Calculations on a Ti atom (in C12H21O2Ti; bonded to 2 O and 5 C, and to O of the surface) of the adsorbed product of the step O-H* + Ti(C5Me5)(OMe)3 → O-Ti(C5Me5)(OMe)2* + MeOH on hydroxylated anatase TiO2(001), with 4.7 terminal OH per nm² (coverage 0.78 per nm²) with r2SCAN ΔSCF on r2SCAN+rVV10 geometries (remark: its lab check passed, but had no case like this; the real surface's full reconstruction is left out; the product may have lower forms; less sure for a transition metal in a compound) yield a Ti 2p3/2 binding energy shift relative to the substrate peak of -1.55 eV, a Ti 2p3/2 CLS in the initial-state approximation, relative to the substrate peak of -1.60 eV and a final-state contribution to the Ti 2p3/2 core-level shift relative to the substrate peak of 0.05 eV.